DFT results

With PET-MAD-S 1.6 (machine-learned potential), we obtain for InSbH$_6$ in Fm$\bar{3}$m a volume of 14.9 Å³ per atom.

Calculations on Fe3GaN in Cmcm (+1% biaxial strain in the (001) plane) with r²SCAN yield a net magnetic moment of 1.37 μB per atom.

Calculations on Sc$_4$TeSe$_5$ in C2 with HSE yield a lattice constant a of 11.85 Å, a lattice constant b of 6.837 Å, a lattice constant c of 7.463 Å, a density of 4.620 g/cm³, a mean distance to the nearest neighbour of 2.690 Å and a β of the conventional cell of 123.4 °.

With GGA-PBEsol, we obtain for ZnCuSrAs$_2$ in C2 a calculated band gap of 0.00 eV.

Calculations on Al$_2$Pt$_3$Cu$_3$Ni$_2$ in Pm with r²SCAN yield a density of 11.91 g/cm³, a mean distance to the nearest neighbour of 2.545 Å, a lattice constant a of 4.593 Å, a lattice constant b of 2.767 Å, a lattice constant c of 10.47 Å and a β of the conventional cell of 96.98 °.

Calculations on Al$_5$NiNbTa in Pmm2 with HSE yield a bulk modulus of 143 GPa.

With r²SCAN, we obtain for PbBaGe$_2$O$_6$ in Fm$\bar{3}$m a bulk modulus of 179 GPa.

Calculations on Bi$_2$SO$_5$ in P1 with GGA-PBEsol yield a mean electron effective mass of 0.69 electron masses.

Calculations on C6H6BFO2 in P21/c with HSE06+D3 yield a calculated smallest direct gap of 5.001 eV.

With r²SCAN, we obtain for Mg$_6$Se$_5$S in P$\bar{6}$2m a formation energy of -1.48 eV per atom.

With LAK, we obtain for NiPt$_2$Mo$_3$Si$_3$ in P3m1 (remark: doubtful: it includes the strain energy of another functional's geometry) a formation energy of 0.08 eV per atom.

Calculations on Sn$_2$Hg$_3$Rb$_2$S$_8$ in P$\bar{1}$ with HSE (remark: doubtful: it relaxed to a cell whose proportions differ from the given one's by over 8%) yield a volume of 31.6 Å³ per atom.

With PET-OMat-S (machine-learned potential), we obtain for Y3Au2Cu3 in P-62m an elastic constant C44 of 33.66 GPa, a Poisson's ratio (Hill average) of 0.336, a longitudinal speed of sound in a polycrystal of 3.716 km/s, a transverse speed of sound in a polycrystal of 1.846 km/s and an elastic Debye temperature of 224.5 K.

Calculations on PbTiSn$_2$O$_6$ in P4mm with HSE yield a calculated smallest direct gap of 2.942 eV.

With optB88-vdW, we obtain for Pb4Sn2S3Se3 in Cm a volume of 28.9 Å³ per atom.

Calculations on C12H4P2Se2 in P-1 (at 2 GPa) with HSEsol yield a calculated smallest direct gap of 1.135 eV.

With HSE, we obtain for Ga$_4$P$_3$N in Pm$\bar{3}$m a calculated band gap of 0.00 eV.

Calculations on V$_2$MgO$_2$F$_8$ in C2/m (-2% biaxial strain in the (001) plane) with HSE06+D3 yield a calculated smallest direct gap of 5.487 eV, an energy relative to the unstrained cell of 3.661 meV/atom and a mean in-plane stress, positive in tension of -1.759 GPa.

With PBEsol+D3, we obtain for alpha-As2Te3 in C2/m (+3% uniaxial strain along [001]) a mean electron effective mass of 0.10 electron masses. In experiments on unstrained As2Te3 (C2/m), the electron mass is 0.36 m_e (300 K).

With GGA-PBEsol, we obtain for ScGaCu$_2$S$_4$ in I$\bar{4}$ a formation energy of -0.89 eV per atom.

Calculations on ThCu2Sb2 in P-3m1 (+2.25% biaxial strain in the (0001) plane, other dimensions held) with r²SCAN yield a density of states within about 0.2 eV of the Fermi level of 0.070 states/eV per atom, an energy relative to the unstrained cell of 14.54 meV/atom and a mean in-plane stress, positive in tension of 4.333 GPa.

With r²SCAN+rVV10, we obtain for Ba2SrFe3O9 in P-3m1 a net magnetic moment of 0.80 μB per atom.

With HLE16, we obtain for HgZnS$_2$ in P2$_1$/m a hole mass (harmonic mean over directions) of 0.667 m_e.

Calculations on CaO$_4$ in P2/m with rev-vdW-DF2 yield a volume of 12.7 Å³ per atom.